First-principles data

BaSn2O3 (No. 5) was studied in DFT-r2SCAN, where its mean atoms-in-molecules (AIM) charge on Ba equals 1.59 e, its mean atoms-in-molecules (AIM) charge on Sn equals 1.25 e and its mean atoms-in-molecules (AIM) charge on O equals -1.36 e.

Within DFT-HSE06, CaYMo2O8 (I-4) is found to have a largest magnitude of the magnetisation integrated over one Mo-centred atomic sphere of 0.45 μ_B.

Within DFT-r2SCAN, Sr6RhPt2 (No. 162) (remark: metallic, and in good metals electrons carry most of the heat) is found to have a Pugh's ratio B/G of 2.24, a longitudinal wave speed cL of 3.12 km s⁻¹, a vt of 1.65 km s⁻¹, an average acoustic velocity of 1.84 km s⁻¹, a Debye temperature TD of 165 K and a minimum lattice thermal conductivity κ_min of 0.32 W/m·K.

Within r2SCAN+rVV10, Ag3AuCl8 (No. 12) is found to have an average volume per atom of 24 A^3/atom.

KPuGeSe4 (No. 4) was studied in r2SCAN+rVV10, where its absolute local spin moment on Pu including SOC equals 4.68 μ_B and its net spin magnetisation including spin-orbit coupling equals 4.85 μB per formula unit.

SrPd2Sb (No. 33) was studied in DFT-r2SCAN, where its number of electrons in occupied 4d states per Pd atom equals 9.5, its normalized first moment of the occupied Pd 4d projected density of states about EF equals -3.01 eV, its number of electrons in occupied 5s states per Sb atom equals 1.6, its normalized first moment of the occupied Sb 5s projected density of states about EF equals -10.09 eV, its number of electrons in occupied 5p states per Sb atom equals 3.8 and its normalized first moment of the occupied Sb 5p projected density of states about EF equals -3.44 eV.

Within DFT-r2SCAN, LuRh3B2 (No. 191) is found to have a σ_abs/V for a small spherical nanoparticle in water at λ = 400–700 nm of 18 μm²/μm³ and a σ_abs/V for a small spherical nanoparticle in water at λ = 700–1350 nm of 4.0 μm²/μm³.

Within DFT-HSE06, Rb3Pa2H2O5 (No. 139) is found to have a calculated VBM–CBM gap of 0.0 eV.

Y6Si2SbSe3 (C2/m) was studied in r2SCAN+rVV10, where its resistivity–mean free path product along the worst axis equals 48.8 ×10⁻¹⁶ Ω m².

Within DFT-r2SCAN, LaFe2Al3 (No. 191) is found to have an ε2^inter(3 eV) of 12 and an ε2^inter(5 eV) of 9.1.

Within r2SCAN+U, NaMnCrCl6 (No. 163) is found to have an energy above the ground-state hull of 2 meV atom⁻¹ and a calculated density of 2.70 g/cm3.

Cs2Ti2S9 (No. 146) was studied in r2SCAN+rVV10, where its calculated smallest direct gap equals 1.24 eV.

Within r2SCAN+rVV10, Tl4CeBi3Se8 (No. 166) is found to have a largest local spin moment inside an integration sphere of 1.01 μ_B.

Within DFT-r2SCAN, Ca2Au5Sn (No. 107) is found to have a Ca 3d partial density of states at the Fermi level per eV per Ca atom of 0.32, an Au 5d partial density of states at the Fermi level per eV per Au atom of 0.064, a Sn 5s partial density of states at the Fermi level per eV per Sn atom of 0.066 and a Sn 5p partial density of states at the Fermi level per eV per Sn atom of 0.47.

Li3InF6 (No. 14) was studied in r2SCAN shifted to the HSE06 gap, where its direct absorption edge (α = 1 μm⁻¹) equals 7.79 eV, its calculated blueshift of the absorption onset from the bandgap equals 0.10 eV, its direct absorption edge (α = 10 μm⁻¹) equals 8.32 eV, its direct optical absorption coefficient α at λ = 589 nm equals 0.00 per μm and its theoretical maximum power conversion efficiency of a 0.5 μm thick solar cell from direct absorption equals 0.0 %.

Within DFT-r2SCAN, HgAl2Se4 (Fd-3m) is found to have an energy separation between the two highest valence bands of 0.00 eV.

Within DFT-HSE06, LiAcO2 (Cmcm) is found to have a calculated smallest direct gap of 4.19 eV, a calculated band gap in the presence of spin-orbit coupling of 3.91 eV and a calculated spin-orbit-corrected direct band-gap energy of 4.16 eV.

TlCrH2Cl8 (P-1) was studied in r2SCAN+U+rVV10, where its number of electrons in occupied 6s states per Tl atom equals 1.1, its VBM-referenced center of mass of the occupied Tl 6s partial DOS equals -5.75 eV, its number of electrons in occupied 6p states per Tl atom equals 1.3, its number of electrons in occupied 3d states per Cr atom equals 4.5, its VBM-referenced center of mass of the occupied Cr 3d partial DOS equals -1.94 eV and its number of electrons in occupied 1s states per H atom equals 0.5.

(H3O)HSO4 (No. 19) was studied in r2SCAN+rVV10, where its energy above the ground-state hull equals 0.0 meV atom⁻¹, its E_coh per atom equals 3.88 eV/atom and its calculated density equals 2.21 g/cm3.

Within r2SCAN+rVV10, C7H11MnN2O4P (No. 4) is found to have a C11 of 42.6 GPa, a C12 of 19.4 GPa, a C13 of 16.9 GPa, a C22 of 46.9 GPa, a C23 of 14.2 GPa and a C33 of 32.8 GPa.

NaInPaBr6 (No. 163) was studied in r2SCAN+rVV10, where its mean atoms-in-molecules (AIM) charge on Na equals 0.88 e, its mean atoms-in-molecules (AIM) charge on In equals 0.79 e, its mean atoms-in-molecules (AIM) charge on Pa equals 2.32 e and its mean atoms-in-molecules (AIM) charge on Br equals -0.66 e.

Within DFT-HSE06, Sr3LaTi4O12 (No. 38) is found to have a largest magnitude of the magnetisation integrated over one Ti-centred atomic sphere of 0.18 μ_B.

Within DFT-r2SCAN, FeCo7 (No. 71) is found to have a free-carrier plasma energy without interband screening of 7.78 eV, a smallest eigenvalue of the unscreened plasma frequency tensor of 7.32 eV, a lowest plasmon energy of 15.47 eV, a negative of the ratio of the real to the imaginary part of the permittivity at 633 nm of 0.05, a solar absorptance of an opaque sample of 30 % and a T_lum (film thickness 10 nm) of 28 %.

Sc3Pt4In4 (No. 71) was studied in DFT-r2SCAN, where its D(EF) with spin-orbit interaction equals 0.32 per eV per atom.